Simulation summary

[HSE12s] Fe4IrCoSi2 (space group P-4m2), Al substituting for Si, 1 in 8: N(E) within ~0.4 eV of EF = 0.203 states/eV per atom, spin polarization near the Fermi level = 20.23 %, total spin magnetic moment of the cell = 53.27 μB, maximum local spin moment = 3.384 μB
[HSEsol] Ti2TaNbN4 (space group I4/mmm), (100) surface, 6.5 Å film: calculated VBM–CBM gap = 0.00 eV
[r2SCAN meta-GGA] Pd2Ni (space group P-1, No. 2): magnetization M = 0.52 μB/atom
[HSE06 hybrid DFT] ZrNi2Ge3 (space group I4/mmm), (001) surface, 11.9 Å film: N(E) within ~0.2 eV of EF = 0.445 states/eV per atom
[r2SCAN+rVV10] Tl4ZrSe4 (space group C2/m), sheet, 1 layer: heat of formation = -0.74 eV per atom
[HSE06 hybrid DFT] ordered Mg0.25Cd0.75S (space group P3m1, No. 156), Au_Cd (site 1 of 3), 1 in 12 (remark: doubtful: a missing or small moment may come from starting with too little spin, or none): calculated widest band gap in the vicinity of the Fermi level = 1.856 eV, calculated energy of the lowest unoccupied state relative to the highest occupied state = 0.000 eV, total spin magnetic moment of the cell = 0.000 μB, maximum local spin moment = 0.000 μB
[HSE06 hybrid DFT] Ca5MgS6 (space group C2/m, No. 12), (010) face, 17.7 Å film: calculated VBM–CBM gap = 3.36 eV
[BEEF-vdW] Y5ScAl4 (space group P4/mmm, No. 123), (110) face, 7.5 Å film: N(E) within ~0.2 eV of EF = 1.310 states/eV per atom
[EAM (force field)] Pd2Au2Ag3 (space group C2/m, No. 12), (110) face, 7.3 Å film: surface energy per unit area = 1.43 J/m^2
[HSE06+D3(BJ)] Zn2In2S5 (space group R3m, No. 160), Br_S (next to 1 Zn), 1 in 20 (remark: doubtful: it includes the strain energy of another functional's geometry): substitution energy = 0.98 eV
[r2SCAN meta-GGA] Pt7Ag (space group Fm-3m, No. 225), neutral Va_Pt (next to 12 Pt), 32-atom cell, Ag-rich: E_form = 1.42 eV
[HSE06 hybrid DFT] USi3 (uranium trisilicide) (space group Pm-3m, No. 221), Sr_U, 1 in 8 (remark: doubtful): substitution energy = 2.85 eV
[DFT (PBEsol)] CdHfTiO5 (space group Cmc21, No. 36): heat of formation = -2.79 eV per atom
[MGGAC] ordered Hf0.25Zr0.75S2 (space group P2/m, No. 10), free-standing 2D crystal, 2 layers: ionization potential = 7.18 eV
[r2SCAN meta-GGA] Ti3Ni2AgAl15 (space group Cm, No. 8): average distance from Ni to its 6 nearest neighbors = 2.515 Å, average distance from Ag to its 6 nearest neighbors = 2.611 Å
[BEEF-vdW] Sc2Co6B (space group Fm-3m): N(E) within ~0.4 eV of EF = 1.193 states/eV per atom
[LC-ωPBE] Mg4Zn3O7 (space group Imm2, No. 44), N_O (site 4 of 7), 7.14% N: calculated energy of the lowest unoccupied state relative to the highest occupied state = 7.184 eV, total spin magnetic moment of the cell = 1 μB, maximum local spin moment = 0.611 μB
[r2SCAN-L] CsClF6 (space group R-3, No. 148) (remark: doubtful: it includes the strain energy of another functional's geometry): heat of formation = -1.25 eV per atom
[HSE06 hybrid DFT] Cs2NbSeCl5 (space group I4mm, No. 107), (100) face, 7.3 Å film: calculated lowest direct band-gap energy E_dir = 2.985 eV
[HSE06 hybrid DFT] Li4NbFe3O12 (space group P2, No. 3), neutral Va_Li (site 4 of 4), 40-atom cell (remark: not the ground state): calculated widest band gap in the vicinity of the Fermi level = 0.578 eV, calculated energy of the lowest unoccupied state relative to the highest occupied state = 0.578 eV, total spin magnetic moment of the cell = 19 μB, maximum local spin moment = 2.703 μB
[r2SCAN+rVV10] MgNi2Si2 (space group I4/mmm, No. 139), In_Si, 1 in 10: N(E) within ~0.4 eV of EF = 0.464 states/eV per atom
[DFT (PBEsol)] KCdAs (space group P4/nmm, No. 129), (100) face, 9.0 Å film: calculated lowest direct band-gap energy E_dir = 0.273 eV
[r2SCAN meta-GGA] HfZrS3Te (space group P-3m1), Cl substituting for S (site 3 of 3), 1 in 18: N(E) within ~0.4 eV of EF = 0.274 states/eV per atom
[r2SCAN meta-GGA] ScAsS (space group P4/nmm, No. 129), (100) face, 10.9 Å film: ionization potential = 5.09 eV
[r2SCAN meta-GGA] PuRu2Si2 (space group I4/mmm, No. 139): magnetization M = 1.08 μB/atom
[r2SCAN meta-GGA] orthorhombic LaGaO3 (space group Pnma), Pr substituting for La, 1 in 8: total spin magnetic moment of the cell = 2 μB, maximum local spin moment = 1.844 μB
[HSE06 hybrid DFT] TlCoCl3 (space group P63/mmc) (remark: doubtful: the cells may be in different spin or electronic states, so their differences needn't come from the stated change): calculated VBM–CBM gap = 3.00 eV
[WC] Ti4AlSiC2 (space group P-6m2), neutral C interstitial, 32-atom cell: N(E) within ~0.4 eV of EF = 0.437 states/eV per atom
[HSE06 hybrid DFT] AgBF4 (space group Cmcm): calculated widest band gap in the vicinity of the Fermi level = 5.253 eV, calculated energy of the lowest unoccupied state relative to the highest occupied state = 5.253 eV
[HSE06 hybrid DFT] Li2AgTlCl6 (space group R3, No. 146), Ti_Tl, 1 in 4 (remark: doubtful: a missing or small moment may come from starting with too little spin, or none): calculated widest band gap in the vicinity of the Fermi level = 2.064 eV, calculated energy of the lowest unoccupied state relative to the highest occupied state = 0.000 eV
[HISS] Ca2Pd2TeSeO12 (space group C2, No. 5): calculated VBM–CBM gap = 4.51 eV
[r2SCAN meta-GGA] double perovskite MgLa2RhO6, (010) face, 5.6 Å film: maximum local spin moment = 0.533 μB